First-principles data

According to transition-state theory on r2SCAN+rVV10 with PBEsol's prefactor, Hf adatom at a close-packed Ta(110) step (remark: this method missed its lab check on barriers; the program warned about an electronic state; the slab's magnetism may be an artefact) has a per-path rate constant for interlayer hopping down the step at 25 °C of 1.4e-16 s⁻¹, a per-path rate constant for interlayer hopping down the step at 100 °C of 6.2e-11 s⁻¹, a per-path rate constant for interlayer hopping down the step at 250 °C of 0.00017 s⁻¹ and a per-path rate constant for interlayer hopping down the step at 400 °C of 0.62 s⁻¹. According to r2SCAN molecular dynamics, one impact of a neutral 25 eV Ar atom on α-quartz SiO₂(0001) with a geminal silanol density of 9.7 nm⁻² (perpendicular impact, aimed 1.53 Å laterally from a surface O at the very top and 1.77 Å from a H atom 0.1 Å beneath the top, 0 K slab, at the instant of greatest force on the projectile) (remark: one trajectory, not a mean) has a force acting on the projectile of 20.3 eV/Å, a distance between the projectile and the nearest O atom of 1.75 angstrom and a depth of the incident particle beneath the highest host atom (negative when above) of 0.09 angstrom. According to ωB97X-D3(BJ), gas-phase ligand exchange between WH₂F₄ and AlH₃ to form WH₃F₃ and AlH₂F has a R_W–F (reacting bond in reactant 1) of 1.86 angstrom, a first-reactant Mayer bond order for the W–F bond that undergoes reaction of 1.04, a Hirshfeld stockholder charge of the first reactant's tungsten atom of 0.83 e, an Al–H bond length (reacting bond, second reactant) of 1.59 angstrom, a Mayer's bond order for the reacting aluminum-hydrogen bond in the second-listed reactant of 0.95 and a Hirshfeld (stockholder) charge of aluminum in the second reactant of 0.49 e. According to r2SCAN ΔSCF on r2SCAN+rVV10 geometries, a surface Mo atom (bonded to 10 Mo, and to N of the adsorbate; 0.1 Å above the adsorbate-free surface's top heavy atom) beside intact adsorbed SiH3(NEt2) on adsorbate-free Mo (110) facet (at a coverage of 0.89/nm²) (remark: its lab check passed, but had no case like this; at best metastable, as a reacted form is lower) has a Mo 3d5/2 binding energy (referenced to the Fermi level, calibrated to one measured line) of 227.84 eV, an E_B(Mo 3d5/2) − E_B(substrate Mo 3d5/2) of -0.06 eV, an initial-state Mo 3d5/2 chemical shift referenced to the substrate signal of 0.09 eV and a final-state term of ΔE_B(Mo 3d5/2) relative to the substrate peak of -0.15 eV.